{"formula": "La2MgSb4", "sg": "P-4m2", "xc": "r²SCAN+rVV10", "absorption cross section per unit volume of a small sphere in water from 400 to 700 nm [μm²/μm³]": 12, "absorption cross section per unit volume of a small sphere in water from 700 to 1350 nm [μm²/μm³]": 9.4}
{"formula": "SrIr₄SnP₂", "sg": "P4/mmm", "xc": "r2SCAN meta-GGA", "ρλ product along the least favorable axis [×10⁻¹⁶ Ω m²]": 38.5}
{"formula": "VMnPd₁₄", "sg": "P4/mmm", "xc": "r2SCAN meta-GGA", "net magnetic moment μ [μ_B/atom]": 0.31}
{"formula": "La₃Ag₃Al", "sg": "C2/m", "xc": "r2SCAN meta-GGA", "Al 3p electron count per atom (filled states)": 2.3, "occupied Al 3p band centre relative to E_F [eV]": -1.93}
{"formula": "TiTa₁₄Nb", "sg": "Cmmm", "xc": "r2SCAN meta-GGA", "magnitude of the Nb quadrupole coupling constant [MHz]": 8.73, "highest Nb NQR frequency [MHz]": 1.37}
{"formula": "AgAlSi₂O₆", "sg": "C2/c", "xc": "r2SCAN meta-GGA", "first-order pressure coefficient of the electronic gap [meV/GPa]": -36.6, "calculated V(dE_g/dV) [eV]": 1.45, "calculated V(∂E_g^dir/∂V) [eV]": 1.64, "bulk modulus −V(∂P/∂V) [GPa]": 39.6}
{"formula": "MgSb₂Se₄", "sg": "C2/m", "xc": "r²SCAN+rVV10", "mean atoms-in-molecules (AIM) charge on Mg [e]": 1.66, "mean atoms-in-molecules (AIM) charge on Sb [e]": 1.03, "mean atoms-in-molecules (AIM) charge on Se [e]": -0.93}
{"formula": "CuAuSe₃", "sg": "Pnma", "xc": "r2SCAN meta-GGA", "G-modulus [GPa]": 16.9, "Young's modulus of elasticity [GPa]": 44.3, "Poisson's coefficient ν": 0.31, "density ρ [g/cm³]": 7.17, "bulk modulus −V(∂P/∂V) [GPa]": 35.6, "universal anisotropic index": 2.2}
{"formula": "LiAgIn₂S₄", "sg": "I-42m", "xc": "r2SCAN meta-GGA", "energy separation between the two highest valence bands [eV]": 0.00}
{"formula": "Ca5Sn3S11", "sg": "P-1", "xc": "r²SCAN+rVV10", "energy separation between the two highest valence bands [eV]": 0.01}
{"formula": "La2Pd3ZnP4", "sg": "P-4m2", "xc": "r2SCAN meta-GGA", "density ρ [g/cm³]": 7.19}
{"formula": "Pt₈ZnB₂", "sg": "C2/m", "xc": "r2SCAN meta-GGA", "formation energy [eV/atom]": -0.20}
{"formula": "KB₅O₇(OH)₂·H₂O", "sg": "P2₁/c", "xc": "r²SCAN+rVV10", "principal EFG component V_zz at the K site [×10²¹ V/m²]": 1.03, "asymmetry parameter of the electric field gradient at K": 0.27, "magnitude of the K quadrupole coupling constant [MHz]": 1.50, "highest K NQR frequency [MHz]": 0.761}
{"formula": "CrTi₃Sb₂(PO₄)₆", "sg": "P1", "xc": "r²SCAN+U", "electron density-of-states effective mass [m_e]": 9.5, "electron effective density of states (Nc) at 300 K [per cm³]": 7.3e+20, "spacing of the two lowest conduction bands in the spin channel of the CBM [eV]": 0.00, "energy offset to the CBM of the other spin channel [eV]": 0.09, "effective hole mass for density of states calculations [m_e]": 9.4, "N_v at 300 K [per cm³]": 7.2e+20}
{"formula": "C₄H₈F₄O₂Te", "sg": "C2/c", "xc": "r²SCAN+rVV10 shifted to the HSE06 gap", "refractive index for 589 nm light polarised parallel to the b-axis": 1.61, "principal refractive index at 589 nm (axis inclined 3° to c)": 1.63, "refractive index (589 nm, nearly ⊥ bc plane)": 1.68}
{"formula": "NaHI₂O₆", "sg": "C2/c", "xc": "r2SCAN meta-GGA", "mean atoms-in-molecules (AIM) charge on Na [e]": 0.91, "mean atoms-in-molecules (AIM) charge on H [e]": 0.65, "mean atoms-in-molecules (AIM) charge on I [e]": 2.67, "mean atoms-in-molecules (AIM) charge on O [e]": -1.15}
{"formula": "C₁₄H₁₁Br₂N", "sg": "P2₁", "xc": "r²SCAN+rVV10", "shortest C–H distance [Å]": 1.08, "shortest C–C bond length [Å]": 1.38, "shortest C–N distance [Å]": 1.38, "shortest C–Br distance [Å]": 1.90}
{"formula": "C₂H₆NI₂", "sg": "P-1", "xc": "r²SCAN+rVV10", "m_n* at 20° to the bc-plane normal [m_e]": 0.80, "effective electron mass at 4° to the [111] direction [m_e]": 8.8, "effective electron mass at 6° to the [01−1] direction [m_e]": 29}
{"formula": "YSc", "sg": "C2/m", "xc": "r2SCAN meta-GGA", "Y 4d PDOS at E_F (states/eV/Y atom)": 0.76, "Sc 3d PDOS at E_F (states/eV/Sc atom)": 1.01}
{"formula": "TlPu(CO₃)₂", "sg": "C2/c", "xc": "HSE06 hybrid DFT", "calculated band-gap energy [eV]": 3.61}
{"formula": "Mg3Pt2", "sg": "P-3m1", "xc": "r2SCAN meta-GGA", "unscreened intraband plasma energy [eV]": 5.77, "smallest principal Drude plasma energy ħω_p [eV]": 5.41, "lowest volume plasmon energy E_p [eV]": 12.54, "plasmonic FOM (−Re ε/Im ε) at 633 nm": 0.47, "solar absorptance at zero transmittance [%]": 33, "daylight transmittance of a 10 nm film [%]": 28}
{"formula": "CuWO₃F₂", "sg": "P2₁/m", "xc": "r2SCAN meta-GGA", "E(VB) − E(VB−1) in the spin channel of the valence-band maximum [eV]": 0.00}
{"formula": "RhPd₄Pt₅", "sg": "P4/mmm", "xc": "r2SCAN meta-GGA", "electronic density of states N(E_F) with SO coupling [per eV per atom]": 1.55}
{"formula": "Na₃B₅O₉·H₂O", "sg": "Pca2₁", "xc": "r2SCAN meta-GGA", "elastic stiffness constant C44 [GPa]": 43.8, "elastic stiffness constant C55 [GPa]": 47.7, "elastic stiffness constant C66 [GPa]": 56.1}